crystal  symmetry  system  method  ML-potential energy change for the most favourable interchange of two atoms (ML-relaxed cells, not DFT-relaxed) [eV]  machine-learned potential energy difference, lowest competing ordering minus the given structure, in cells relaxed by that potential and not by DFT (smallest cells, or any size if clearly below that structure) [meV atom⁻¹]
AgHg2InTe4 (silver mercury indium telluride)  I-42m  pair: Ag Hg  a learned potential  0.17  2
intermetallic CrIr3  Pm-3m  -  a learned potential  0.95  48
ZnInGaO4 (zinc indium gallium oxide)  R3m  pair: Ga Zn  a learned potential  -0.20  -17
AgMg2AlSe4  I-42m  pair: Ag Mg  a learned potential  0.46  14